First-principles data

crystal & symmetry & case & theory & result \\
\hline
Be6 Ni1 O8 & Fm$\bar{3}$m, #225 & - & PBEsol+DMFT & maximum PM-phase persistent d-shell moment 0.044 μB; largest unscreened (instantaneous) d-shell local moment 1.141 μB \\
Ga2 N1 Y4(001) surface & I4/mmm, #139 & 22.3 Å thick & GGA-PBEsol & E$_{surf}$ 0.77 J m-2 \\